First-principles data

Calculations on As2CsF8Rb (space group C2) with r2SCAN yield a volume of 20.0 Å³/atom.
With HSE06, we obtain for MoO3Sr (space group C2/m) (remark: doubtful) a volume of 12.3 Å³/atom.
With PBEsol, we obtain for AsGa2InN2 (space group Imm2) (+1.5% biaxial strain in the (001) plane) a volume of 16.1 Å³/atom.
Calculations on AlB8Mg3 (space group P6/mmm) with PBEsol yield a volume of 9.2 Å³/atom.
With LDA, we obtain for I4InK2Na (space group P2/m) (-0.75% uniaxial strain along [010]) a volume of 37.6 Å³/atom.
Calculations on O (space group P3221) with HSE06+D3 yield a volume of 12.7 Å³/atom.
Calculations on C2TaV2 (space group R-3m) with r2SCAN yield a volume of 11.1 Å³/atom.
Calculations on Al3In4P4Sb3 (space group R3m) with r2SCAN yield a volume of 27.2 Å³/atom.
With PET-OMAD-S (machine-learned potential), we obtain for AlN2Sc (space group P3m1) (-0.8% biaxial strain in the (0001) plane) a volume of 12.2 Å³/atom.
Calculations on Ca3Ag2Si (space group P4/mmm) with r2SCAN+SOC yield a volume of 24.2 Å³/atom.
With optPBE-vdW, we obtain for Cd5Cu (space group P-3m1) a volume of 21.3 Å³/atom.
Calculations on Al2ZnZr (space group P4/mmm) with OFR2 yield a volume of 16.5 Å³/atom.
Calculations on HfSbSc (space group P4/nmm) with PBEsol yield a volume of 22.1 Å³/atom.
Calculations on AsBeCaH (space group P3m1) with PBEsol yield a volume of 14.1 Å³/atom.
With r2SCAN, we obtain for AsCsSr (space group P4/nmm) a volume of 41.6 Å³/atom.
Calculations on HfPt2Se6 (space group P-3m1) (at 8 GPa) with HSE06+D3(BJ) yield a volume of 18.8 Å³/atom.